Calculated properties

bixbyite indium oxide (Ia-3), (C_O–F_O) defect complex, charge +1, atom: F with 4 In at 2.17 to 2.57 Å and 3 O at 2.73 to 2.80 Å, part of the defect | PBEsol ΔSCF on r2SCAN geometries (remark: such values missed their lab check, which had only other elements) | F 1s core-level shift with respect to F_O in the +1 charge state: -0.53 eV
rhombohedral molybdenum disulfide, Al_i center | r2SCAN+rVV10 with HSE06 band edges (remark: a lower state may be missing) | (+2/+1) double donor level above the valence band: 0.52 eV | (+2/+1) double donor level below the conduction band: 0.91 eV
gas-phase ion-pair formation e⁻ + BMe2(OH2) → BMe2⁻ + H2O⁺ + e⁻ | B2GP-PLYP-D3(BJ)//ωB97X-D3(BJ) (remark: not checked against measurements) | 0 K thermochemical threshold energy: 12.66 eV
the gas-phase ligand exchange RuCl2(CO)3 + AlH3 → RuHCl(CO)3 + AlH2Cl | ωB97M-V//ωB97X-D3(BJ) (remark: not checked against measurements) | 298 K reaction enthalpy: -153.7 kJ/mol | ΔGr at 1 bar and 100 °C: -161.1 kJ/mol | ΔGr at 1 bar and 200 °C: -163.1 kJ/mol | ΔGr at 1 bar and 300 °C: -165.2 kJ/mol | ΔGr at 1 bar and 400 °C: -167.2 kJ/mol
MoO(NH2)Cl* → MoOCl* + NH2* on the Mo/N-terminated β-Mo2N(001) surface | harmonic transition-state theory on rev-vdW-DF2 (remark: this method missed its lab check on barriers) | log10 of the forward rate constant in s⁻¹ at 200 °C: 6.4 | log10 of the forward rate constant in s⁻¹ at 300 °C: 7.5 | log10 of the forward rate constant in s⁻¹ at 400 °C: 8.4 | log10 of the reverse rate constant in s⁻¹ at 300 °C, per site at unit coverages: 7.7
O vacancy filled by one H in amorphous InGaZnO4, mean over 3 sites with 2 In + 1 Ga + 1 Zn around the site | HSE06 hybrid DFT (remark: a learned potential made the glass; not checked against measurements; leaves out levels buried in the valence band; some of its traps are shallow in r2SCAN, and may ionise in a larger cell) | position of the filled Kohn-Sham defect state relative to the CBM, q = -1: -0.62 eV
aqueous cleavage of the Ga-O bond of Ga(OH)2(H2O)-OSn(OH)3 (a cluster model of an oxide of In, Ga, Zn or Sn, such as IGZO or ITO) by oxalic acid, 3 further explicit waters, etchant at 1 mol/L, a path on which the metal first binds the new group | r2SCAN-D4/SMD//B3LYP-D4 (remark: this method missed its lab check; includes the metal's uptake of water; the metal may hold too few waters; forms with a further bridge, which can be much lower, were left out) | Gibbs free energy of the product complex relative to the separated reactants at 25 °C: -103.9 kJ/mol
α-cristobalite SiO2(101) with 4.9 single silanols per nm², etch step (*O)SnF3 + HF(g) + H2O(g) → *OH + H2O(g) + SnF4(g) (HF breaking the last Sn-O back bond, with H2O as the proton's relay; once the site has reacted with 2 HF; Sn in place of the reacting Si atom; the site also has a dative bond to *OH), 1.63 nm² cell | HSE06-D3(BJ)//r2SCAN+rVV10 (remark: not checked against measurements; a lower adsorbed state, with the proton already passed, may exist; a proton is already shared or passed in the adsorbed state) | coadsorption energy E_coads of both reactant molecules (negative = bound): -1.59 eV
a-HfO2 with an OH site density of 6.7 sites/nm², reaction SiMe3(NEt2) → SiMe3* + NEt2* (SiMe3(NEt2) = (diethylamino)trimethylsilane), 1.19 nm² cell, gas at 10 Pa | transition-state theory on ωB97M-V//r2SCAN+rVV10 (remark: r2SCAN+rVV10 missed its lab check on sticking probabilities; one patch of a glass that a learned potential made; with estimated vibrations) | log10 of the surface reaction rate constant relative to the adsorbed state, k in s⁻¹, T = 250 °C: -4.3
gaseous Mo(O)H2⁺, doublet, cation of: dihydridooxomolybdenum | ωB97X-D3(BJ) | Hirshfeld charge on Mo: 1.15 e | Hirshfeld charge on O: -0.13 e | partial charge per H atom (Hirshfeld): -0.01 e | Hirshfeld ρs(Mo): 1.01 | Hirshfeld ρs(O): -0.04 | Hirshfeld spin on each H: 0.02
MgCp2 adsorbed on θ-TaN(0001), with a full layer of NH in the places of the next N, coverage 1.12 per nm², intact | r2SCAN+rVV10 (remark: an idealized termination) | distortion energy of the surface on adsorption: 0.02 eV | ΔE_def of the adsorbate: 0.01 eV | interaction energy (E_int) of the distorted fragments, adsorbate and surface: -0.61 eV | change in nonlocal dispersion energy on adsorption: -0.48 eV
HNEt2 adsorbed on Si(100)-(2×1), with one H on each dimer atom, coverage 0.85 per nm², intact | RPBE-D3//r2SCAN+rVV10 (remark: not checked against measurements) | adsorption energy (negative if bound): -0.34 eV
CsCl-structure NiAl(111) (Al-terminated) with one Cl_ads per cell, 128 Å² surface cell | r2SCAN meta-GGA (remark: not checked against measurements) | k∥-conserving fraction of electron reflection: 0.90 | interband reflection probability of electrons: 0.10
gaseous Ni(CO)(CNMe), name: carbonyl(methyl isocyanide)nickel | CCSD(T)//ωB97X-D3(BJ) (remark: not checked against measurements; a large triples correction) | vertical ionization potential: 6.90 eV | adiabatic ionization potential: 6.81 eV
bare W(110) versus amorphous Si3N4 with 4.3 NH2 and 4.3 NH per nm², initial uptake of Mo(CO)6 after the inhibitor acetic acid (100 Pa; a full layer wherever it stays), precursor at 10 Pa | transition-state theory on optB88-vdW//r2SCAN+rVV10 (no better than guessing on published processes) (remark: r2SCAN+rVV10 missed its lab check on sticking probabilities; first steps on ideal surfaces, not a film's selectivity; one patch of a glass that a learned potential made; the slab has a lower form; this approach missed its lab check on selectivity; uptake on W(110) may be too low) | log10 of the W(110)/Si3N4 uptake rate ratio at 150 °C: -4.8 | log10 of the W(110)/Si3N4 uptake rate ratio at 250 °C: -4.3 | log10 of the W(110)/Si3N4 uptake rate ratio at 350 °C: -3.9
gas-phase dissociative electron attachment e⁻ + SiMe3(CH2Ph) → SiMe2(CH2Ph)⁻ + CH3 | B2GP-PLYP-D3(BJ)//ωB97X-D3(BJ) (remark: not checked against measurements) | 0 K thermochemical threshold energy: 2.77 eV
interstitial O in amorphous In-Ga-Zn oxide (In:Ga:Zn = 1:3:6), at a site where it rests at charge 0 as a peroxide ion, with O bonded to Zn at 1.96 Å, Zn at 1.98 Å, and O bonded to Zn at 2.01 Å, Zn at 2.07 Å, Fermi level at the conduction band minimum, against ½O2 | r2SCAN meta-GGA (remark: a learned potential made the glass; not checked against measurements, and a related check on crystals missed; one site in one model) | E_form, charge state -2: -1.17 eV
reaction Rh(acac)(cod)* → Rh(acac)* + cod* on Rh(211) precovered with 11.2 H per nm², 1.78 nm² cell, acac: acetylacetonate, cod: 1,5-cyclooctadiene | harmonic transition-state theory on optB88-vdW//rev-vdW-DF2 (remark: the same calculation in rev-vdW-DF2 missed its lab check on clean surfaces' barriers; a lower path may have been missed; only an estimate, as no saddle converged; may be too fast, as any rise to the separated fragments isn't counted) | log10 of the forward rate constant in s⁻¹ at 200 °C: 4.8 | log10 of the forward rate constant in s⁻¹ at 300 °C: 6.2 | log10 of the forward rate constant in s⁻¹ at 400 °C: 7.2 | log10 of the reactive sticking probability at 300 °C, assuming no blocking by the layer: 0.0
bare Mo(110), surface Mo atom (bonded to 10 Mo, and to 3 C of the adsorbate; 0.1 Å above the adsorbate-free surface's top heavy atom) beside the adsorbed product of the step RuCp2 → Ru(C5H5)* + C5H5*, coverage 0.89 per nm² | r2SCAN+rVV10 (remark: the product may have lower forms) | length of the shortest molybdenum–molybdenum bond: 2.72 Å | max. Mo-Mo bond distance: 3.19 Å | minimum substrate–adsorbate bond length d(Mo–C): 2.25 Å | length of the longest molybdenum–carbon bond to the adsorbed species: 2.56 Å
bare TiN(100), reaction [C4H9S]* + Mo(C6H6)2 → [C4H9S]Mo(C6H6)* + C6H6 at a full inhibitor layer of butanethiol (bound by BuSH → C4H9S* + ½ H2; 5.6 per nm²), 1.78 nm² cell | rev-vdW-DF2//r2SCAN+rVV10 (remark: not checked against measurements; from a constrained structure, not a true saddle; its electronic state is in doubt; the reference layer relaxed to a lower form) | energy barrier with respect to the adsorbed state: 6.02 eV
bare W(110) surface, reaction BuNH2 → C4H10N* + H* (by N-H scission; BuNH2 = butylamine), 1.13 nm² cell | r2SCAN+rVV10 (remark: this method missed its lab check on barriers) | energy barrier with respect to the adsorbed state: 0.95 eV | apparent barrier (transition state vs. separated reactants): -0.85 eV
third intermediate in the aqueous oxidation of the Ge-Si bond of Ge(OH)2F-SiH3 (a cluster model of SiGe) by HO2⁻, 3 further explicit waters, etchant at 1 mol/L, multistep oxidation; at this point: with the bond broken and nothing in its place | ωB97M-V/SMD//B3LYP-D4 | charge of the central Ge in Knizia's intrinsic atomic orbital scheme: 0.84 e | charge of the departing Si atom in the intrinsic atomic orbital basis: 1.01 e
substitutional nitrogen impurity (N_O) in amorphous In-Ga-Zn-O of composition In:Ga:Zn = 3:1:1, at an O site originally bonded to In at 2.12 Å, In at 2.24 Å, In at 2.34 Å, In at 2.37 Å | HSE06 (relaxed in HSE06) (remark: a learned potential made the glass; not checked against measurements, and a related check on crystals missed; one site in one model; includes a lasting rearrangement of the glass) | defect correlation energy U_eff: -0.80 eV
Na interstitial in a-TiO2, charge +1, mean over cells | PBEsol on r2SCAN geometries (remark: not checked against measurements; a learned potential made the glass) | migration barrier over 10 Å from the lowest-energy site: 2.26 eV
amorphous In-Ga-Zn oxide (In:Ga:Zn = 3:1:2), In atom (bonded to 5 O at 2.07 to 2.21 Å), defect-free, quenched sample 1 | r2SCAN with semicore states (remark: such values missed their lab check, which had only other elements; a learned potential made the glass) | ¹¹⁵In NQCC (C_Q): -141 MHz
4H-silicon carbide, (C_Si–V_Si) defect complex, 4H polytype, charge -2, spin 1, on the hexagonal site of Si and the quasi-cubic site of Si, about C1 symmetry, nucleus: Si with 4 C at 1.87 to 1.91 Å, 1.89 Å from the atom with the most spin, mean of 2 alike | HSE06 hybrid DFT (remark: the isotropic part lacks core polarization) | isotropic part of the ²⁹Si hyperfine tensor: 18.4 MHz | A_dip(²⁹Si) (A∥ = A_iso + 2A_dip): 0.50 MHz
Si–H bond-breaking reaction of the model silicon cluster Si(SiH3)(OH)2-H with OH⁻ in water, 3 further explicit waters, etchant at 1 mol/L, associative path | PBE0-D3(BJ)/SMD//B3LYP-D4 (remark: this method missed its lab check) | G(reactant complex) − G(separated reactants) at 25 °C: -13.7 kJ/mol | Gibbs energy of activation Δ‡G for TS1 measured from the isolated reactants (formation of the Si-O bond, 25 °C): 35.5 kJ/mol | ΔG(INT1, adduct) at 25 °C relative to separated reactants: 12.9 kJ/mol | free energy of the second transition state (Si–H bond breaking) relative to the isolated reactants at 25 °C: 27.3 kJ/mol | Gibbs energy of the 2nd intermediate with respect to the infinitely separated reactants at 25 °C (bond ruptured, new group attached to the centre): -0.7 kJ/mol | ΔG(separated reactants → H-transfer TS3) at 25 °C: 3.6 kJ/mol
CCC on the (10-15) surface of ruthenium | rev-vdW-DF2 | total net Bader charge summed over the adsorbate atoms: -1.09 e | ΔWF on adsorption, 1.35 nm² per adsorbate: 0.16 eV | wavenumber of the stiffest harmonic adsorbate mode: 1579 cm^-1
O adatom defect on a suspended 1T-PtS2 monolayer | rev-vdW-DF2 (remark: not checked against measurements) | binding energy of the free neutral atom to the sheet (positive if bound): 4.08 eV
bare Pt(111) surface, HfCl4 adsorbed on a full inhibitor layer of 3-hexyne (bound by hexyne → C6H9* + ½ H2; 3.0 per nm²), 1.67 nm² cell | transition-state theory on rev-vdW-DF2//r2SCAN+rVV10 (remark: not checked against measurements; with estimated vibrations) | common logarithm of k_des in s⁻¹ for the molecularly adsorbed species leaving intact at 150 °C: 12.6
gas-phase reaction SnH3(NiPr2) → SnH2 + HNiPr2 | PBE0-D3(BJ) (remark: not checked against measurements) | ΔH_298K for the reaction: 59.2 kJ/mol | ΔS_rxn at 298 K and 1 bar: 164 J/(mol K)
decomposition of adsorbed CH4 to adsorbed CH3 and adsorbed H on the silicon-terminated (10-11) face of hexagonal MoSi2 | harmonic transition-state theory on RPBE//rev-vdW-DF2 | log10 of the forward rate constant in s⁻¹ at 200 °C: -7.6 | log10 of the forward rate constant in s⁻¹ at 300 °C: -4.6 | log10 of the forward rate constant in s⁻¹ at 400 °C: -2.4 | log10 of the reverse rate constant in s⁻¹ at 300 °C, per site at unit coverages: -3.0 | base-10 logarithm of the reactive sticking coefficient at 300 °C: -17.8